Calculations on the ligand transfer F* + TaCl5 → Cl* + TaFCl4, which hands Cl to a top Li atom (originally bonded to 5 F) on LiF(100) (1.18 nm² cell) with r²SCAN+rVV10 yield a new Cl–Li bond length in the product of 2.37 angstrom.